GGA-PBE run on Ge4S2SeTe in Cm, (010) surface, 5.9 Å film finished: ionization energy = 4.91 eV
PET-OMAD-S (machine-learned potential) run on monoclinic Ti₃IrSi₄ in No. 6, Si_Ir⁰ defect, 32-atom supercell, referenced to the pure elements finished: formation energy = 2.49 eV
PET-OMAD-S+D3(BJ) (machine-learned potential) run on trigonal Cd₃Hg₃S₃Te₂Se in No. 157 finished: volume = 27.6 Å³ per atom
GGA-PBE run on rhombohedral sodium bismuth fluoride (NaBiF₄) in No. 166, (112̄0) facet, 4.1 Å slab finished: theoretical band gap = 4.38 eV
GGA-PBEsol run on rhombohedral AuAg in No. 166, (101̄0) facet, 6.8 Å slab finished: work function = 4.92 eV
optB88-vdW run on Sn2SeS3 in R-3m, As substituting for S, 1 in 12 (remark: doubtful: it includes the strain energy of another functional's geometry) finished: substitution energy = 1.86 eV
GGA-PBEsol run on LaFe4Sb12 in Im-3, neutral B interstitial, 34-atom cell finished: density of states within about 0.4 eV of the Fermi level = 0.268 states/eV per atom, spin polarisation near the Fermi level = 4.23 %
GGA-PBEsol run on TlNaF2 in R-3m finished: lattice constant a = 3.492 Å, lattice constant c = 18.46 Å